{"compound": "Ag2MgGaF7", "space_group": "Imma", "system": "holes", "method": "HSE06 + SOC", "remark": "The holes are so heavy that they may hop rather than move in bands, which the calculation assumes", "Seebeck coefficient at 900 K (doping 1e+18 per cm³) [μV/K]": 877, "Seebeck coefficient at 900 K (doping 1e+19 per cm³) [μV/K]": 679, "Seebeck coefficient at 900 K (doping 1e+20 per cm³) [μV/K]": 480, "Seebeck coefficient at 900 K (doping 1e+21 per cm³) [μV/K]": 280}
{"compound": "rhombohedral graphite (C)", "space_group": "R-3m", "method": "r2SCAN+rVV10", "compliances at 0 K (S11 + S12) [1/TPa]": 0.79, "compliances at 0 K (S13) [1/TPa]": 0.09, "compliances at 0 K (S33) [1/TPa]": 25.5}
{"compound": "La3TaO7", "space_group": "Cmmm", "method": "r²SCAN", "energy of formation [eV/atom]": -3.62}
{"compound": "Ca2BiScO6", "space_group": "P21/c", "method": "r²SCAN", "rms displacement at 298 K (Ca, a) [Å]": 0.083, "rms displacement at 298 K (Ca, b) [Å]": 0.079, "rms displacement at 298 K (Ca, c) [Å]": 0.090, "rms displacement at 298 K (Bi, a) [Å]": 0.056, "rms displacement at 298 K (Bi, b) [Å]": 0.054, "rms displacement at 298 K (Bi, c) [Å]": 0.056}
{"compound": "Ba2YCu5S6", "space_group": "C2/m", "method": "HSE06 + SOC", "undoped Seebeck coefficient with scattering by density of states (900 K) [μV/K]": -688}
{"compound": "MgCd2Te3", "space_group": "Cc", "system": "electrons", "method": "r2SCAN + SOC", "highest power factor over relaxation time (300 K) [×10¹⁰ W/(m K² s)]": 1.5, "highest power factor over relaxation time (600 K) [×10¹⁰ W/(m K² s)]": 4.0, "highest power factor over relaxation time (900 K) [×10¹⁰ W/(m K² s)]": 7.1}
{"compound": "BaGe2P2", "space_group": "P42mc", "system": "conduction-band electrons", "method": "r2SCAN + SOC", "remark": "The undoped crystal's own electrons and holes change the coefficient by 10 μV/K or more up to 10¹⁸ per cm³ at 900 K, and the second set's often at heavier doping and lower temperature too. Those values hang on the gap, and on giving electrons and holes the same relaxation time. r2SCAN usually makes a gap too narrow. HSE06 gives these bands a gap of 1.25 eV", "highest power factor over relaxation time (300 K) [×10¹⁰ W/(m K² s)]": 13, "highest power factor over relaxation time (600 K) [×10¹⁰ W/(m K² s)]": 30, "highest power factor over relaxation time (900 K) [×10¹⁰ W/(m K² s)]": 42}
{"compound": "NiFeGaO4", "space_group": "Imma", "method": "r2SCAN+U", "rms displacement along one axis at 0 K (Ni) [Å]": 0.037, "rms displacement along one axis at 0 K (Fe) [Å]": 0.037, "rms displacement along one axis at 0 K (Ga) [Å]": 0.036, "rms displacement along one axis at 0 K (O) [Å]": 0.051}